Simulation summary

saddle point on the gas-phase silylation path Mo(N(CH$_{3}$)$_{2}$)4 + SiH$_{2}$Cl$_{2}$ → Mo(N(CH$_{3}$)$_{2}$)3(SiHCl$_{2}$) + HN(CH$_{3}$)$_{2}$, singlet path, step 2 of 2 by ωB97X-D3(BJ) => abs(ν$_{imag}$) 45 cm⁻¹, net Hirshfeld charge on the first reactant moiety 0.51 e
transition state of the gas-phase reaction Hf(N(CH3)2)3Cp + Si(NH2)4 → Hf(N(CH3)2)2(NH2)Cp + Si(NH2)3(N(CH3)2), singlet path, step 1 of 2; second reactant: a molecular model of an amino group; surface modeled: silicon nitride by ωB97X-D3(BJ) => abs(ν$_{imag}$) 64 cm⁻¹, Hf–N distance for the extra bond between the two reactants 3.04 angstrom, MBO of the extra Hf–N bond between the two reactants 0.17, net Hirshfeld charge on the first reactant moiety -0.22 e